Calculated properties

crystal, space group, system, theory, vacuum work function [eV]
CCoMnSi2Y2 (0 0 1), Cm, YSi termination above Mn, DFT (r2SCAN), 3.2
NbPRh (2 1 0), Pnma, P termination above Nb, DFT (r2SCAN), 4.5